* Pb3Pt2RhCe2Ca (space group Amm2): r2SCAN magnetic moment per atom 0.00 μ_B/atom
* CaMn2C2 (space group I4/mmm): r2SCAN magnetic moment per atom 0.00 μ_B/atom